First-principles data

Q: What does DFT (r2SCAN) give for a Ga atom (bonded to 5 O; 3.38 Å from the defect) at interstitial H (charge +1; as a hydroxyl; nearest metals Ga at 2.5 Å, Zn at 2.6 Å, Zn at 2.7 Å, In at 2.7 Å and Zn at 3.1 Å) in amorphous InGaZnO₄ (a-InGaZnO₄) (remark: such values missed their lab check; a learned potential made the glass)?
A: The nuclear quadrupole coupling constant C_Q of ⁷¹Ga is 20.3 MHz and the η_Q is 0.25.